r²SCAN+D3(BJ)-ATM predicts that the (11-20) surface of RbLiPdF6 (space group P312) (7.9 Å film) has an EA of 7.5 eV.
DFT-PBEsol predicts that the (110) surface of Rb2MgCdF6 (space group Fm-3m) (6.0 Å film) has an EA of 3.7 eV.
BEEF-vdW gives the (100) orthorhombic Ca2CdSb2 surface (space group No. 36) (9.2 Å film) an EA of 3.6 eV.
DFT-r2SCAN predicts that the (11-20) hexagonal perovskite CsVCl3 surface (7.2 Å film) (remark: not the ground state) has an EA of 1.9 eV.
optB88-vdW predicts that the (11-20) rhombohedral HgGe2S2 surface (space group No. 166) (5.4 Å film) has an EA of 4.1 eV.
DFT-PBEsol gives the (001) surface of CsBH4 (space group F-43m) (14.4 Å film) an EA of 1.1 eV.
DFT-r2SCAN predicts that the (010) monoclinic CuCdGaS3 surface (space group No. 8) (7.7 Å film) has an EA of 3.8 eV.
HSE06+D3(BJ) predicts that a sheet of Ca2FeO3Br (space group P4/nmm) (2 layers) (remark: not the ground state; doubtful) has an EA of 4.4 eV.